At the PBEsol+D3 level, NaSr2InI5Br in P1 (remark: doubtful: it includes the strain energy of another functional's geometry) shows an enthalpy of mixing ΔH_mix from the R3 end members NaSr2InBr6 and NaSr2InI6 of 0.125 meV per atom.